First-principles data

We ran WC on the (110) Heusler ScPd2In surface [Fm-3m] (9.2 Å film) (remark: doubtful: it includes the strain energy of another functional's geometry) and found that its surface energy is 1.39 J/m².
We ran PBEsol+SOC on the (001) CoNi surface [C2/m] (3.8 Å film) and found that its surface energy is 2.60 J/m².